First-principles data

changchengite (BiIrS), (100) face, BiS-terminated, with Ir beneath, from the bulk band edges
functional: r²SCAN
electron affinity: 4.05 eV

(001)-oriented GaAlSb2 surface (No. 115), terminated by a half layer of Ga, with Sb beneath, from the bulk band edges
functional: HSE06
electron affinity: 3.70 eV

(010)-oriented Cs2Li3GaO4 surface (No. 72), Li-terminated, with Cs beneath, from the bulk band edges
functional: HSE06
electron affinity: -1.99 eV

Y3CoO6 (Cmc21), (010) surface, ending in 2 O over O and 3 Y, from the bulk band edges
functional: r2SCAN+U
electron affinity: 4.40 eV

(110)-oriented Sr2(O2)F2 surface (No. 12), SrF-terminated, with O beneath, from the bulk band edges
functional: r²SCAN
electron affinity: 1.99 eV

(001)-oriented AgGaGeSe4 surface (No. 82), terminated by 2 Se, with AgGa beneath, from the bulk band edges
functional: HSE06
electron affinity: 4.08 eV

(0001)-oriented scandium sesquioxide surface (No. 167), Sc-terminated, with 3 O beneath, from the bulk band edges
functional: r²SCAN
electron affinity: 0.14 eV

(001)-oriented Sr3SnS4 surface (No. 139), SrSnS2-terminated, with Sr2S2 beneath, from the bulk band edges
functional: r2SCAN+rVV10
electron affinity: 2.90 eV

(110)-oriented MgInGaTe4 surface (No. 82), terminated by a half layer of MgGa, with Te beneath, from the bulk band edges
functional: r2SCAN+rVV10
electron affinity: 3.93 eV

(0001)-oriented molybdenum sulfoselenide surface (No. 187), Se-terminated, with Mo beneath, from the bulk band edges
functional: HSE06
electron affinity: 4.53 eV

BaSi4O9 (P321), (10-10) surface, ending in O over SiO, from the bulk band edges
functional: r²SCAN
electron affinity: 2.93 eV

Nd2(C2O4)3·6H2O (P-1), (001) surface, ending in H over CO, from the bulk band edges
functional: r2SCAN+rVV10
remark: 4f levels left out
electron affinity: 1.83 eV